Calculated properties

Compound & Space group & System & Functional & Remark & Result \\
\hline
rhombohedral Nb3Ta3PtAl & R3, No. 146 & - & PW91 & - & density of states within about 0.2 eV of the Fermi level 1.333 states/eV per atom \\
hexagonal InTe & P6_3/mmc, No. 194 & - & PW91 & - & density of states within about 0.2 eV of the Fermi level 0.319 states/eV per atom; mean Fermi velocity 8.236 10⁵ m/s \\
AgPt7 & Fm-3m & - & WC & doubtful & density of states within about 0.2 eV of the Fermi level 1.225 states/eV per atom \\
trigonal MnCoAsBr & P3m1, No. 156 & at a pressure of 4 GPa & AM05 & - & density of states within about 0.2 eV of the Fermi level 0.750 states/eV per atom; mean Fermi velocity 2.252 10⁵ m/s; spin polarisation near the Fermi level -21.77 %; largest spin moment on one atom 2.869 μB \\
monoclinic HfWMo2N4 & P2/m, No. 10 & - & r2SCAN meta-GGA & - & density of states within about 0.2 eV of the Fermi level 0.424 states/eV per atom \\
La3AlC & Pm-3m & -3% biaxial strain in the (001) plane & DFT (PBEsol) & doubtful: the k-mesh, or the interpolation on it, may be too coarse & density of states within about 0.2 eV of the Fermi level 0.760 states/eV per atom \\
hexagonal EuGe2 & P6/mmm, No. 191 & - & DFT-LDA & doubtful & density of states within about 0.2 eV of the Fermi level 0.764 states/eV per atom; spin polarisation near the Fermi level 47.76 % \\
Pt3PdSi4 & Pm & +2.4% biaxial strain in the (100) plane, other dimensions held & r2SCAN+rVV10 & - & density of states within about 0.2 eV of the Fermi level 0.233 states/eV per atom \\
rhombohedral HfWTi3C5 & R3m, No. 160 & +3% axial strain in the [0001] direction & r2SCAN meta-GGA & - & density of states within about 0.2 eV of the Fermi level 0.182 states/eV per atom \\
rhombohedral Ni4AgPdSn2 & R3m, No. 160 & - & LAK & - & density of states within about 0.2 eV of the Fermi level 0.597 states/eV per atom \\
tetragonal HfV2Nb2N5 & I4mm, No. 107 & - & SCAN & - & density of states within about 0.2 eV of the Fermi level 0.538 states/eV per atom \\
CoPdGe2 & P21 & -3% biaxial strain in the (001) plane & DFT (PBEsol) & - & density of states within about 0.2 eV of the Fermi level 0.509 states/eV per atom; energy relative to the unstrained cell 7.865 meV/atom; mean in-plane stress, positive in tension -2.856 GPa \\